Calculated properties

Na₃Fr₂H₅ (No. 12) / DFT-r2SCAN / ΔH_f -0.21 eV atom⁻¹
IrAlF₆ (No. 148) / DFT-r2SCAN / ΔH_f -2.66 eV atom⁻¹